| formula | symmetry | case | method | result |
|---|---|---|---|---|
| trigonal CuSrO₆I | P3̄1c, #163 | - | PBEsol+DMFT | maximum long-time d-shell magnetic moment in the paramagnetic phase 1.605 μB; highest instantaneous on-site magnetic moment of the d electrons 1.691 μB |
| La2Rh4FeSb3 | P-4m2 | on the lattice of La2Rh4FeAs3 | rMGGAC | computed band-gap energy 0.00 eV |
| tetragonal CoIr₂W | I4/mmm, #139 | - | MACE-MPA-0 (machine-learned potential) | arithmetic mean of the Voigt and Reuss shear moduli 180.9 GPa; Young's modulus (Voigt–Reuss–Hill average) 457.5 GPa; structural energy difference relative to the Amm2 form 29.99 meV/atom; VRH Poisson's ratio 0.264; polycrystalline longitudinal sound velocity 5.506 km s⁻¹; isotropic aggregate V_S 3.116 km s⁻¹ |
| F | Fmmm | at 6 GPa | HSE06+D3 | cell volume per atom 11.3 Å^3/atom |
| Ag3AsS4 | Pmn21 | +2% biaxial strain in the (100) plane | hybrid DFT (HSE06) | computed band-gap energy 1.63 eV |
| cubic IrCo₃Ti₄P₄ | P4̄3m, #215 | - | DFT (PBEsol) | cell volume per atom 13.8 Å^3/atom |
| rhombohedral gallium(II) sulfide (GaS) | R3̄m, #166 | +1% biaxial strain in the (10-10) plane | vdW-DF | reciprocal of the direction-averaged inverse hole effective mass 0.546 m0 |
| In2Se | P-3m1 | - | hybrid DFT (HSE06) | density of electronic states g(E) within roughly 0.2 eV on either side of the Fermi level 0.250 states/eV per atom |
| Hf2Fe2Zn | Immm | - | DFT (PBEsol) | cell volume per atom 15.2 Å^3/atom |
| trigonal Ga₂AlAg₃S₆ | P31m, #157 | P31m order with 67% unlike pairs | HSEsol | median photon energy of the optical transitions 5.949 eV |
| GdScSn | I4/mmm | - | PET-OMat-S (machine-learned potential) | bulk modulus 54 GPa |
| trigonal BiAs₅Se₆Te₃ | P3m1, #156 | - | MACE-MPA-0+D3(BJ) (machine-learned potential) | E_form -0.11 eV per atom |